| formula | symmetry | functional | reflectance (450 nm) [%] | reflectance (550 nm) [%] | reflectance (633 nm) [%] | reflectance (650 nm) [%] |
|---|---|---|---|---|---|---|
| CaAu$_{6}$Sb$_{2}$ | C2/m | r2SCAN | 54 | 58 | 59 | 59 |
| NbMo5 | C2/m | r2SCAN | 61 | 59 | 61 | 61 |
| CsCl-type TmIn | - | r2SCAN | 66 | 61 | 61 | 62 |
| La$_{2}$Pt$_{4}$Sn$_{3}$Ge | P$\bar{4}$m2 | r2SCAN | 36 | 48 | 53 | 54 |